Compound  Symmetry  Functional  Formation energy [eV per atom]
Bi2 O9 S2  C2  GGA-PBE  -1.28
Li1 Na2 O4 P1  Pc  r2SCAN meta-GGA  -2.44
Cl1 Cr1 F2  P42/mnm  r2SCAN+U  -2.44
O3 Yb1 Zr1  Pnma  r2SCAN meta-GGA  -3.57